r2SCAN+rVV10 gives Sn₃PbTe₄ [Pm3̄m] a VRH shear modulus G of 30.48 GPa, a VRH Young's modulus of 74.96 GPa, an E_mix (ref. SnTe and PbTe, both Fm3̄m) of 5.646 meV/atom, a ν_VRH of 0.230, a longitudinal sound speed in the polycrystalline material of 3.551 km s⁻¹ and a vt (polycrystal) of 2.103 km s⁻¹.